Computed values

At the DFT-r2SCAN level, SiC [F-43m] (in compression along [110], other stresses relaxed) (remark: past the first instability in r2SCAN) shows an energy increase ΔE over the unstrained state at 24% compressive strain of 1299.2 meV/atom. At the DFT-r2SCAN level, GeTe [R3m] (polar rhombohedral structure, in biaxial tension in (0001), equal strains in the plane, free along its normal) (remark: past the first instability in r2SCAN) shows an elastic strain energy per atom under a biaxial strain of 4% of 24.2 meV/atom, an elastic strain energy per atom under a biaxial strain of 6% of 52.3 meV/atom, an elastic strain energy per atom under a biaxial strain of 8% of 89.2 meV/atom, an elastic strain energy per atom under a biaxial strain of 10% of 133.7 meV/atom, an elastic strain energy per atom under a biaxial strain of 12% of 184.5 meV/atom and an elastic strain energy per atom under a biaxial strain of 14% of 240.0 meV/atom. According to DFT-r2SCAN, RhSi [P2<sub>1</sub>3] (B20 structure, in shear on (001) along [100], other stresses relaxed) has a deformation energy (17.5% strain in shear) of 108.4 meV/atom, a deformation energy (18.4% strain in shear) of 116.8 meV/atom, a deformation energy (19.2% strain in shear) of 124.6 meV/atom and a deformation energy (21% strain in shear) of 134.3 meV/atom. At the DFT-r2SCAN level, BaZrO<sub>3</sub> [Pm-3m] (cubic perovskite structure, in tension along [100], other stresses relaxed) (remark: past the first instability in r2SCAN) shows an E<sub>strain</sub> at tensile strain ε = 20% of 271.7 meV/atom, an E<sub>strain</sub> at tensile strain ε = 22.5% of 319.3 meV/atom, an E<sub>strain</sub> at tensile strain ε = 25% of 366.7 meV/atom and an E<sub>strain</sub> at tensile strain ε = 27.5% of 413.3 meV/atom. At the DFT-r2SCAN level, Al3Sc [Pm-3m] (L12 structure, in compression along [110], other stresses relaxed) shows an energy increase ΔE over the unstrained state at 12% compressive strain of 220.8 meV/atom, an energy increase ΔE over the unstrained state at 14% compressive strain of 320.8 meV/atom and an energy increase ΔE over the unstrained state at 16% compressive strain of 448.4 meV/atom. At the DFT-r2SCAN level, an ordered alloy with scandium at a site fraction x = 1/8 on the titanium sublattice of TiN [Fm-3m] (neutral Ti7ScN8 cell of symmetry Fm-3m, in tension along [100], other stresses relaxed) shows an E<sub>strain</sub> at tensile strain ε = 15% of 205.4 meV/atom, an E<sub>strain</sub> at tensile strain ε = 17.5% of 252.9 meV/atom and an E<sub>strain</sub> at tensile strain ε = 20% of 298.9 meV/atom. At the DFT-r2SCAN level, RuSi [Pm-3m] (in tension along [210], other stresses relaxed) (remark: past the first instability in r2SCAN) shows an E<sub>strain</sub> at tensile strain ε = 21.2% of 329.5 meV/atom and an E<sub>strain</sub> at tensile strain ε = 22.5% of 354.2 meV/atom. At the DFT-r2SCAN level, TaC [Fm-3m] (in shear on (001) along [110], other stresses relaxed) (remark: past the first instability in r2SCAN) shows a deformation energy (21% strain in shear) of 279.9 meV/atom, a deformation energy (24.5% strain in shear) of 369.1 meV/atom, a deformation energy (25.7% strain in shear) of 400.3 meV/atom, a deformation energy (28% strain in shear) of 460.3 meV/atom and a deformation energy (31.5% strain in shear) of 546.5 meV/atom. According to DFT-r2SCAN, CdS [F-43m] (in tension along [111], other stresses relaxed) has an E<sub>strain</sub> at tensile strain ε = 1% of 0.6 meV/atom, an E<sub>strain</sub> at tensile strain ε = 2.5% of 3.5 meV/atom, an E<sub>strain</sub> at tensile strain ε = 5% of 14.0 meV/atom, an E<sub>strain</sub> at tensile strain ε = 7.5% of 31.6 meV/atom, an E<sub>strain</sub> at tensile strain ε = 10% of 56.1 meV/atom and an E<sub>strain</sub> at tensile strain ε = 12.5% of 87.2 meV/atom. At the DFT-r2SCAN level, InAs [F-43m] (in uniaxial strain normal to (100), lateral lattice held) shows an E<sub>strain</sub> at tensile strain ε = 36% of 654.2 meV/atom, an E<sub>strain</sub> at tensile strain ε = 39% of 736.6 meV/atom, an E<sub>strain</sub> at tensile strain ε = 42% of 818.6 meV/atom and an E<sub>strain</sub> at tensile strain ε = 45% of 899.7 meV/atom. At the DFT-r2SCAN level, Ru [P6<sub>3</sub>/mmc] (in shear on (11-20) along [0001], other stresses relaxed) (remark: past the first instability in r2SCAN) shows a deformation energy (14% strain in shear) of 141.9 meV/atom, a deformation energy (17.5% strain in shear) of 202.9 meV/atom, a deformation energy (19.2% strain in shear) of 233.0 meV/atom and a deformation energy (21% strain in shear) of 261.2 meV/atom. According to DFT-r2SCAN, IrO<sub>2</sub> [P4<sub>2</sub>/mnm] (rutile-type structure, in tension along [001], other stresses relaxed) (remark: run without spin, though a magnetic state lies lower at the highest stress) has an E<sub>strain</sub> at tensile strain ε = 1% of 1.8 meV/atom, an E<sub>strain</sub> at tensile strain ε = 2.5% of 10.9 meV/atom, an E<sub>strain</sub> at tensile strain ε = 5% of 43.5 meV/atom, an E<sub>strain</sub> at tensile strain ε = 7.5% of 96.3 meV/atom, an E<sub>strain</sub> at tensile strain ε = 10% of 167.2 meV/atom and an E<sub>strain</sub> at tensile strain ε = 12.5% of 253.2 meV/atom. According to DFT-r2SCAN, ZnO [P6<sub>3</sub>mc] (wurtzite structure, in biaxial tension in (11-20), equal strains in the plane, free along its normal) has an elastic strain energy per atom under a biaxial strain of 0.8% of 1.0 meV/atom, an elastic strain energy per atom under a biaxial strain of 2% of 6.0 meV/atom, an elastic strain energy per atom under a biaxial strain of 4% of 24.5 meV/atom, an elastic strain energy per atom under a biaxial strain of 6% of 56.2 meV/atom, an elastic strain energy per atom under a biaxial strain of 8% of 101.2 meV/atom and an elastic strain energy per atom under a biaxial strain of 10% of 158.3 meV/atom.